DFT results

crystal, case, theory, remark, result
amorphous Si3N4 with 4.3×10¹⁴ cm⁻² NH2 and 4.3×10¹⁴ cm⁻² NH, "reaction OctSH → C8H17S* + H* (by S-H scission, opening one of the surface's Si-N bonds; OctSH = 1-octanethiol), 2.33 nm² supercell, gas pressure 10 Pa", transition-state theory on ωB97M-V//r2SCAN+rVV10, "r2SCAN+rVV10 missed its lab check on sticking probabilities; its edge-sharing tetrahedra may be unusually reactive; one patch of a glass that a learned potential made; the product can fall back, so it assumes a further step that takes 1 s; the slab has a lower form; with estimated vibrations", "log10 of the net rate per site in s⁻¹ at 150 °C, for this reaction in the absence of competing ones -9.7; log10 of the net rate per site in s⁻¹ at 250 °C, for this reaction in the absence of competing ones -11.0; log10 of the net rate per site in s⁻¹ at 350 °C, for this reaction in the absence of competing ones -11.9; log10 of the net rate per site in s⁻¹ at 450 °C, for this reaction in the absence of competing ones -12.5"
"amorphous WO3 with an OH density of 4.1 nm⁻², as a model of native W oxide", "reaction O-H* + Hf(NEtMe)4 → O-Hf(NEtMe)3* + HNEtMe (Hf(NEtMe)4 = tetrakis(ethylmethylamido)hafnium), 1.46 nm² supercell, gas pressure 10 Pa", transition-state theory on optB88-vdW//r2SCAN+rVV10, r2SCAN+rVV10 missed its lab check on sticking probabilities; an upper limit; no saddle was found; one patch of a glass that a learned potential made, "log10 of the net rate per site in s⁻¹ at 150 °C, for this reaction in the absence of competing ones 4.1; log10 of the net rate per site in s⁻¹ at 250 °C, for this reaction in the absence of competing ones 4.1; log10 of the net rate per site in s⁻¹ at 350 °C, for this reaction in the absence of competing ones 4.0; log10 of the net rate per site in s⁻¹ at 450 °C, for this reaction in the absence of competing ones 4.0"
a-Al2O3 with a surface OH coverage of 7.2 per nm², "reaction [C5H7O2]* + MoCl5 → Cl* + [C5H7O2]MoCl4* at a full inhibitor layer of acetylacetone (enol) (bound by Hacac + OH* → C5H7O2* + H2O; 3.6 per nm²), less one molecule per cell,, 1.11 nm² supercell, gas pressure 10 Pa", transition-state theory on HSE06-D3(BJ)//r2SCAN+rVV10, "not checked against measurements; an unconfirmed saddle; its electronic state is in doubt; one patch of a glass that a learned potential made; the product can fall back, so it assumes a further step that takes 1 s; the slab has a lower form; with estimated vibrations", "log10 of the net rate per site in s⁻¹ at 250 °C, for this reaction in the absence of competing ones -15.9; log10 of the net rate per site in s⁻¹ at 400 °C, for this reaction in the absence of competing ones -15.8; log10 of the net rate per site in s⁻¹ at 550 °C, for this reaction in the absence of competing ones -15.7"
"amorphous Si2N2O with 1.7 NH2, 3.4 OH and 3.4 NH per nm²", "reaction N-H* + HfCl4 → N-HfCl3* + HCl, 1.18 nm² cell, gas at 10 Pa", transition-state theory on optB88-vdW//r2SCAN+rVV10, r2SCAN+rVV10 missed its lab check on sticking probabilities; a lower path may exist; includes a surface proton's move; its edge-sharing tetrahedra may be unusually reactive; one patch of a glass that a learned potential made; the slab has a lower form; with estimated vibrations, "log10 of the net rate per site in s⁻¹ at 150 °C, for this reaction in the absence of competing ones -6.6; log10 of the net rate per site in s⁻¹ at 250 °C, for this reaction in the absence of competing ones -2.9; log10 of the net rate per site in s⁻¹ at 350 °C, for this reaction in the absence of competing ones -0.6; log10 of the net rate per site in s⁻¹ at 450 °C, for this reaction in the absence of competing ones -0.3"
amorphous SiO2 with 4.1 OH per nm², "reaction [C2F3O2]* + MoO2Cl2 → Cl* + [C2F3O2]MoO2Cl at a full inhibitor layer of CF3COOH (bound by CF3COOH + OH* → C2O2F3* + H2O; 3.4 per nm²), 1.45 nm² cell, gas at 10 Pa", transition-state theory on HSE06-D3(BJ)//r2SCAN+rVV10, not checked against measurements; one patch of a glass that a learned potential made; the slab has a lower form; with estimated vibrations, "log10 of the net rate per site in s⁻¹ at 250 °C, for this reaction in the absence of competing ones -15.1; log10 of the net rate per site in s⁻¹ at 400 °C, for this reaction in the absence of competing ones -12.0; log10 of the net rate per site in s⁻¹ at 550 °C, for this reaction in the absence of competing ones -10.0"
pristine TiN(100), "reaction HfCpCl3 → C5H4Cl3Hf* + H* (by C-H scission, with the H going to the surface's N; HfCpCl3 = trichloro(cyclopentadienyl)hafnium), 1.16 nm² supercell, gas pressure 10 Pa", transition-state theory on optB88-vdW//r2SCAN+rVV10, "r2SCAN+rVV10 missed its lab check on sticking probabilities; the product can fall back, so it assumes a further step that takes 1 s; with estimated vibrations", "log10 of the net rate per site in s⁻¹ at 150 °C, for this reaction in the absence of competing ones -11.2; log10 of the net rate per site in s⁻¹ at 250 °C, for this reaction in the absence of competing ones -8.9; log10 of the net rate per site in s⁻¹ at 350 °C, for this reaction in the absence of competing ones -7.3; log10 of the net rate per site in s⁻¹ at 450 °C, for this reaction in the absence of competing ones -6.2"
bare Mo(110), "reaction Mo(NtBu)2(NMe2)2 → Mo(NtBu)(NMe2)2* + NtBu* (Mo(NtBu)2(NMe2)2 = bis(tert-butylimido)bis(dimethylamido)molybdenum) at a full inhibitor layer of ethanol (bound by EtOH → C2H5O* + ½ H2; 5.9 per nm²), 1.54 nm² cell, gas at 10 Pa", transition-state theory on rev-vdW-DF2//r2SCAN+rVV10, "not checked against measurements; a structure isn't fully relaxed; from a constrained structure, not a true saddle; the final products' energy is unknown; the inhibitors move aside, over an unknown barrier; with estimated vibrations", "log10 of the net rate per site in s⁻¹ at 150 °C, for this reaction in the absence of competing ones -58.0; log10 of the net rate per site in s⁻¹ at 250 °C, for this reaction in the absence of competing ones -48.1; log10 of the net rate per site in s⁻¹ at 350 °C, for this reaction in the absence of competing ones -41.4"
hydroxylated m-ZrO2(-111) with 4.5 bridging OH/nm², "reaction [C6H6N]* + Hf(NMe2)4 → NMe2* + [C6H6N]Hf(NMe2)3* (Hf(NMe2)4 = tetrakis(dimethylamido)hafnium) at a full inhibitor layer of aniline (bound by aniline + OH* → C6H6N* + H2O; 2.3 per nm²), 1.33 nm² supercell, gas pressure 10 Pa", transition-state theory on ωB97M-V//r2SCAN+rVV10, "not checked against measurements; from a constrained structure, not a true saddle; in the adsorbed product the ligand only bridges to the surface; the product can fall back, so it assumes a further step that takes 1 s; the top may be a constrained point on the way into the layer; with estimated vibrations", "log10 of the net rate per site in s⁻¹ at 150 °C, for this reaction in the absence of competing ones -9.8; log10 of the net rate per site in s⁻¹ at 250 °C, for this reaction in the absence of competing ones -12.0; log10 of the net rate per site in s⁻¹ at 350 °C, for this reaction in the absence of competing ones -13.5"
clean Ru(0001) surface, "reaction Hf(NMe2)4 → C8H23HfN4* + H* (by C-H scission; Hf(NMe2)4 = tetrakis(dimethylamido)hafnium) at a full inhibitor layer of diethyl sulfide (bound by Et2S → C2H5S* + C2H5*; 2.5 per nm²), 1.57 nm² supercell, gas pressure 10 Pa", transition-state theory on rev-vdW-DF2//r2SCAN+rVV10, "not checked against measurements; assumes that the H is carried off; the inhibitors move aside, over an unknown barrier; with estimated vibrations", "log10 of the net rate per site in s⁻¹ at 150 °C, for this reaction in the absence of competing ones -11.5; log10 of the net rate per site in s⁻¹ at 250 °C, for this reaction in the absence of competing ones -10.6; log10 of the net rate per site in s⁻¹ at 350 °C, for this reaction in the absence of competing ones -9.9"
clean Cu(111) surface, "reaction SiH3(NiPr2) → C6H16NSi* + H* (by C-H scission; SiH3(NiPr2) = (diisopropylamino)silane) at a full inhibitor layer of butanethiol (bound by BuSH → C4H9S* + ½ H2; 6.1 per nm²), 1.48 nm² supercell, gas pressure 10 Pa", transition-state theory on r2SCAN+rVV10, "not checked against measurements; a surface atom is drawn up, over an unknown barrier; from a constrained structure, not a true saddle; the final products' energy is unknown; with estimated vibrations", "log10 of the net rate per site in s⁻¹ at 150 °C, for this reaction in the absence of competing ones -60.1; log10 of the net rate per site in s⁻¹ at 250 °C, for this reaction in the absence of competing ones -48.8; log10 of the net rate per site in s⁻¹ at 350 °C, for this reaction in the absence of competing ones -41.2"
amorphous TiO2 with 4.1 OH per nm², "reaction O-H* + HfCl4 → O-HfCl3* + HCl at a full inhibitor layer of 3-hexyne (bound by hexyne + H* → C6H11*; 2.7 per nm²), 1.46 nm² cell, gas at 10 Pa", transition-state theory on HSE06-D3(BJ)//r2SCAN+rVV10, "not checked against measurements; a higher saddle may lie on the way; an unconfirmed saddle; one patch of a glass that a learned potential made; the rate leaves out the wait in a deeper state, so may be far too fast; the separated products may be too high; with estimated vibrations", "log10 of the net rate per site in s⁻¹ at 150 °C, for this reaction in the absence of competing ones -0.6; log10 of the net rate per site in s⁻¹ at 250 °C, for this reaction in the absence of competing ones 2.5; log10 of the net rate per site in s⁻¹ at 350 °C, for this reaction in the absence of competing ones 4.0"
H-terminated Si0.5Ge0.5(100)-(2×1) (one H per dimer atom), "reaction Ge-H* + Ge2H6 → Ge-GeH2(GeH3)* + H2, 1.22 nm² supercell, gas pressure 10 Pa", transition-state theory on HSE06-D3(BJ)//r2SCAN+rVV10, r2SCAN+rVV10 missed its lab check on sticking probabilities; a lower path may exist; one random arrangement of the alloy, "log10 of the net rate per site in s⁻¹ at 150 °C, for this reaction in the absence of competing ones -16.5; log10 of the net rate per site in s⁻¹ at 250 °C, for this reaction in the absence of competing ones -13.2; log10 of the net rate per site in s⁻¹ at 350 °C, for this reaction in the absence of competing ones -11.0; log10 of the net rate per site in s⁻¹ at 450 °C, for this reaction in the absence of competing ones -9.3"
a-HfO2 with a surface OH coverage of 6.7 per nm², "reaction O-H* + Hf(NMe2)4 → O-Hf(NMe2)3* + HNMe2 (Hf(NMe2)4 = tetrakis(dimethylamido)hafnium) at a full inhibitor layer of methanethiol (bound by MeSH + OH* → CH3S* + H2O; 3.3 per nm²), 1.19 nm² supercell, gas pressure 10 Pa", transition-state theory on r2SCAN+rVV10, "not checked against measurements; from a constrained structure, not a true saddle; one patch of a glass that a learned potential made; with estimated vibrations", "log10 of the net rate per site in s⁻¹ at 150 °C, for this reaction in the absence of competing ones 4.1; log10 of the net rate per site in s⁻¹ at 250 °C, for this reaction in the absence of competing ones 4.1; log10 of the net rate per site in s⁻¹ at 350 °C, for this reaction in the absence of competing ones 3.8"
clean W(110) surface, "reaction Ru(EtCp)2 → C14H17Ru* + H* (by C-H scission; Ru(EtCp)2 = bis(ethylcyclopentadienyl)ruthenium), 1.13 nm² supercell, gas pressure 10 Pa", transition-state theory on optB88-vdW//r2SCAN+rVV10, r2SCAN+rVV10 missed its lab check on sticking probabilities; crowded by its periodic images; the adsorbed molecule has a nearly broken bond, "log10 of the net rate per site in s⁻¹ at 150 °C, for this reaction in the absence of competing ones 4.2; log10 of the net rate per site in s⁻¹ at 250 °C, for this reaction in the absence of competing ones 4.1; log10 of the net rate per site in s⁻¹ at 350 °C, for this reaction in the absence of competing ones 4.1; log10 of the net rate per site in s⁻¹ at 450 °C, for this reaction in the absence of competing ones 4.1"
"model Ru native oxide: disordered RuO2 overlayer on Ru(0001), 3.8 OH per nm²", "reaction [C6H5N]H* + Hf(NMe2)4 → [C6H5N]Hf(NMe2)3* + HNMe2 (Hf(NMe2)4 = tetrakis(dimethylamido)hafnium) at a full inhibitor layer of aniline (bound by aniline + OH* → C6H6N* + H2O; 3.8 per nm²), less one molecule per cell,, 1.57 nm² supercell, gas pressure 10 Pa", transition-state theory on optB88-vdW//r2SCAN+rVV10, not checked against measurements; its electronic state is in doubt; one patch of a glass that a learned potential made; with estimated vibrations, "log10 of the net rate per site in s⁻¹ at 150 °C, for this reaction in the absence of competing ones -3.4; log10 of the net rate per site in s⁻¹ at 250 °C, for this reaction in the absence of competing ones -3.7; log10 of the net rate per site in s⁻¹ at 350 °C, for this reaction in the absence of competing ones -3.9"
wurtzite CoO(0001) with 5.7 bridging OH per nm² (a model of native cobalt oxide), "reaction MoCl5 → MoCl5* (between the inhibitors) at a full inhibitor layer of aniline (bound by aniline + OH* → C6H6N* + H2O; 3.6 per nm²), 1.40 nm² supercell, gas pressure 10 Pa", transition-state theory on rev-vdW-DF2//r2SCAN+rVV10, "not checked against measurements; from a constrained structure, not a true saddle; its electronic state is in doubt; the adsorbed precursor is ionized, so this holds only at about one per cell; the product can fall back, so it assumes a further step that takes 1 s; the top may be a constrained point on the way into the layer; this method nearly closes the oxide's gap; with estimated vibrations", "log10 of the net rate per site in s⁻¹ at 250 °C, for this reaction in the absence of competing ones 4.1; log10 of the net rate per site in s⁻¹ at 400 °C, for this reaction in the absence of competing ones 3.9; log10 of the net rate per site in s⁻¹ at 550 °C, for this reaction in the absence of competing ones 1.2"
a-Ta2O5 with a surface OH coverage of 4.7 per nm², "reaction SiMe2(NMe2)2 → SiC6H18N2(H)* (in which the surface's O-H bond parts, with what it took from the surface in brackets; SiMe2(NMe2)2 = bis(dimethylamino)dimethylsilane), 1.27 nm² supercell, gas pressure 10 Pa", transition-state theory on r2SCAN+rVV10, "this method missed its lab check on sticking probabilities; no saddle was found; one patch of a glass that a learned potential made; the product can fall back, so it assumes a further step that takes 1 s; the slab has a lower form", "log10 of the net rate per site in s⁻¹ at 150 °C, for this reaction in the absence of competing ones 2.3; log10 of the net rate per site in s⁻¹ at 250 °C, for this reaction in the absence of competing ones -1.0; log10 of the net rate per site in s⁻¹ at 350 °C, for this reaction in the absence of competing ones -3.2; log10 of the net rate per site in s⁻¹ at 450 °C, for this reaction in the absence of competing ones -4.8"
a-MoO3 surface (4.1 OH nm⁻²) representing the native oxide of molybdenum, "reaction O-H* + MoO2Cl2 → O-MoOCl2(OH)*, 1.46 nm² supercell, gas pressure 10 Pa", transition-state theory on ωB97M-V//r2SCAN+rVV10, "r2SCAN+rVV10 missed its lab check on sticking probabilities; an approximate top, which may be no true saddle; one patch of a glass that a learned potential made; the product can fall back, so it assumes a further step that takes 1 s; with estimated vibrations", "log10 of the net rate per site in s⁻¹ at 150 °C, for this reaction in the absence of competing ones -15.6; log10 of the net rate per site in s⁻¹ at 250 °C, for this reaction in the absence of competing ones -15.2; log10 of the net rate per site in s⁻¹ at 350 °C, for this reaction in the absence of competing ones -14.9; log10 of the net rate per site in s⁻¹ at 450 °C, for this reaction in the absence of competing ones -14.7"
H-passivated Si(100)-2×1 with each dimer atom bonded to one H, "reaction Hf(NEtMe)4 → Hf(NEtMe)3* + NEtMe* (opening one of the surface's Si-Si bonds; Hf(NEtMe)4 = tetrakis(ethylmethylamido)hafnium), 1.18 nm² supercell, gas pressure 10 Pa", transition-state theory on ωB97M-V//r2SCAN+rVV10, "r2SCAN+rVV10 missed its lab check on sticking probabilities; crowded by its periodic images; the product can fall back, so it assumes a further step that takes 1 s; with estimated vibrations", "log10 of the net rate per site in s⁻¹ at 150 °C, for this reaction in the absence of competing ones -11.5; log10 of the net rate per site in s⁻¹ at 250 °C, for this reaction in the absence of competing ones -12.4; log10 of the net rate per site in s⁻¹ at 350 °C, for this reaction in the absence of competing ones -12.9; log10 of the net rate per site in s⁻¹ at 450 °C, for this reaction in the absence of competing ones -13.4"